First-principles data

We ran DFT-r2SCAN on niobium trialuminide (I4/mmm, #139) (D022 structure, in shear on (110) along [1-11], other stresses relaxed) and found that its strain energy at 21% shear strain is 193.9 meV/atom, its strain energy at 23.3% shear strain is 228.3 meV/atom, its strain energy at 24.5% shear strain is 247.2 meV/atom, its strain energy at 26.2% shear strain is 273.0 meV/atom and its strain energy at 28% shear strain is 296.1 meV/atom.
When a surface Cl atom (bonded to Ga of the adsorbate; 0.6 Å below the adsorbate-free surface's top heavy atom) beside reacted GaEt3 (split into C4H10ClGa (with Cl from the slab, on Cl) and C2H5 (on Ge)) on chlorine-passivated Si0.5Ge0.5(100)-2×1 surface (one Cl on each dimer atom) (coverage 0.82 per nm²) is calculated with PBEsol ΔSCF on r2SCAN+rVV10 geometries (remark: its lab check passed, but had no case like this; one random arrangement of the alloy; other products may be lower), the Cl 2p3/2 binding energy (referenced to the vacuum level of the adsorbate-free surface, calibrated to one measured line) is 203.73 eV.
We ran PBEsol on HSE06 geometries on the complex formed by substitutional La on the Hf site and substitutional Sc on the Hf site (La(Hf)–Sc(Hf)) in monoclinic hafnium oxide (P21/c, #14) (charge -1, spin 1/2, about C1 symmetry, nucleus: Hf with 7 O at 2.01 to 2.32 Å, 2.07 Å from the atom with the most spin) (remark: this charge is never the stable one) and found that its integrated spin magnetization in the atom's Voronoi volume is -0.010 electrons.
When an O atom (bonded to 3 Ga; 2.69 Å from the defect) at an O vacancy holding one H (charge +1; as H on metal; the missing O was bonded to 2 Ga; nearest metals Ga at 1.8 Å, Ga at 2.0 Å, Ga at 2.7 Å, In at 3.3 Å and In at 3.6 Å) in amorphous In-Ga oxide (In:Ga = 1:2) is calculated with LAK on r2SCAN geometries (remark: such values missed their lab check; a learned potential made the glass), the ¹⁷O quadrupolar coupling constant C_Q is 5.67 MHz.
When a single Hf adatom on monolayer 1T-HfS2 is calculated with rev-vdW-DF2 (remark: the same calculation in r2SCAN+rVV10 missed its lab check on barriers), the minimum activation energy for surface diffusion by hopping is 0.786 eV.
We ran r2SCAN+rVV10 on the reaction O-H* + O-Sb(NMe2)2* → (O)2Sb(NMe2)* + HNMe2 (later ligand exchange; following O-H* + Sb(NMe2)3 → O-Sb(NMe2)2* + HNMe2; the grafted Sb is bonded to one O of the surface) on OH-terminated amorphous SiO2 (4.1 OH/nm²) (1.45 nm² cell) (remark: one patch of a glass that a learned potential made) and found that its E_ZPE(TS) − E_ZPE(initial state) is -0.07 eV.
We ran PBEsol on r2SCAN+rVV10 geometries on a P42/nmc-phase HfO2(100) slab between two N-terminated TiN(111) contacts held at the same potential (8 cation planes thick, clamped to the polar phase's lattice, pseudocubic indices, fourfold axis in the plane along the polar phase's long axis, rock-salt TiN strained to fit the film, abrupt single-domain model) (remark: the same calculation in HSE06 missed its lab check; an electrode reconstructed) and found that its Schottky barrier for electrons, averaged over the two electrodes is 1.65 eV and its mean VBO of the two electrode interfaces (E_F − E_V) is 2.83 eV.
We ran DFT-HSE06 on the complex formed by substitutional Hf on the La site and a vacant La site (Hf(La)–Va(La)) in A-type lanthanum oxide (charge -3, spin 1/2, about C1 symmetry, nucleus: La with 7 O at 2.32 to 2.90 Å, 3.75 Å from the atom with the most spin) (remark: not fully relaxed; probably depends on the cell's size) and found that its integrated spin magnetization in the atom's Voronoi volume is 0.104 electrons, its local s-channel spin population (PAW-sphere projection) is 0.001 electrons, its net p-electron spin within the atom's projector augmented-wave sphere is 0.004 electrons, its integrated d spin density inside the atomic PAW sphere is 0.045 electrons and its f-electron spin density integrated over the atomic PAW sphere is 0.009 electrons.
When the reaction Ti-O + H2S → Ti-SH + H-O of one molecule with one Ti-O bond in amorphous-phase TiO2 (at one 1.96 Å bond picked as typical, with the attacked Ti bonded to 6 O, and the leaving O to 3 Ti at angles of 99° and 102° to the bond) is calculated with transition-state theory on r2SCAN+rVV10 (remark: not checked against measurements; a learned potential made the glass; other bonds change too; the attacked bond doesn't fully break; no tunnelling or back reaction), the log10 of the attempt frequency in s⁻¹ at 25 °C, including the zero-point energy factor is 14.4, the log10 of the attempt frequency in s⁻¹ at 400 °C, including the zero-point energy factor is 13.7 and the log10 of the attempt frequency in s⁻¹ at 900 °C, including the zero-point energy factor is 13.5.
When a Ga atom (bonded to 5 O; 3.52 Å from the defect) at an O vacancy holding one H (charge +1; as H on metal; the missing O was bonded to 2 Ga and 1 Zn; nearest metals Ga at 1.7 Å, Zn at 1.8 Å, Ga at 3.0 Å, Zn at 3.3 Å and Ga at 3.5 Å) in Ga-Zn-O in the amorphous phase (Ga:Zn at. ratio 2:1) is calculated with LAK on r2SCAN geometries (remark: such values missed their lab check; a learned potential made the glass), the ⁷¹Ga C_Q is 15.7 MHz.
We ran DFT-PBEsol on a single Ru atom adsorbed on the Ir(111) surface at 1/4 ML O coverage (remark: not checked against measurements; the adatom is metastable, as it's lower once it enters or rearranges the surface; it may sink or react before it hops; the added element's arrangement is assumed) and found that its minimum activation energy for surface diffusion by hopping is 1.062 eV.
We ran r2SCAN+rVV10 on a tetragonal P4mm BaTiO3(001) slab between two VN(001) contacts held at the same potential (16 cation planes thick, ending in TiO2 below and BaO above, rock-salt VN strained to fit the film, abrupt single-domain model, polarized toward the top interface, planes counted from the interface that the polarization points away from) (remark: not checked against measurements) and found that its N(E_F) in cation plane 13 is 0.063 per eV per cation, its N(E_F) in cation plane 14 is 0.00086 per eV per cation, its N(E_F) in cation plane 15 is 0.065 per eV per cation and its N(E_F) in cation plane 16 is 0.023 per eV per cation.
When the complex formed by substitutional F on the O site and a vacant O site (F(O)–Va(O)) in hexagonal germanium dioxide (charge 0, spin 1/2, about C1 symmetry, nucleus: O with 2 Ge at 1.73 to 1.79 Å, 1.79 Å from the atom with the most spin) is calculated with r2SCAN on HSE06 geometries (remark: this charge is never the stable one), the eQV_zz/h at the ¹⁷O nucleus is -7.51 MHz and the integrated spin magnetization in the atom's Voronoi volume is 0.056 electrons.
We ran rev-vdW-DF2 on the dissociation step SiH3CH3(ad) → CH3(ad) + SiH3(ad) on Ni/Si-terminated NiSi(111) precovered with 2.6 × 10¹⁴ Si atoms/cm² (1.16 nm² cell) (remark: this method missed its lab check on clean surfaces' barriers) and found that its activation barrier relative to the adsorbed reactant is 1.41 eV, its E_TS − E(separately adsorbed products) is 2.19 eV and its transition-state energy referenced to the vapor-phase reactant is 1.10 eV.
We ran PBEsol (partly with r2SCAN force constants) + T-matrix and Boltzmann transport on substitutional Re on the In site (Re(In)) in indium gallium zinc oxide (R3m, #160) (ordered model, charge +1, 3 unpaired electrons, no free-carrier scattering, 1e20 defects/cm³, averaged over directions) (remark: the same calculation in r2SCAN missed its lab check on dopants that give free carriers; the defect's scattering is probably a little low; leaves out scattering by the defect's spin or reorientation; the real, disordered material conducts heat much less well) and found that its κ_L at 200 K is 35.6 W/(m·K), its κ_L at 400 K is 15.1 W/(m·K) and its κ_L at 600 K is 9.63 W/(m·K).
We ran DFT-r2SCAN on complex of one oxygen vacancy and 2 fluorine atoms near the m-HfO2(001)/a-SiO2 interface (1.5 Å into the monoclinic HfO2 from interface 1) (remark: one site in one model; a lower state of another sort isn't counted; not checked against measurements) and found that its binding energy (positive if bound) relative to 2 free F atoms (Fermi level at the VBM of monoclinic HfO2) is 7.00 eV and its binding energy (positive if bound) relative to 2 free F atoms (Fermi level at mid-gap of monoclinic HfO2) is 11.58 eV.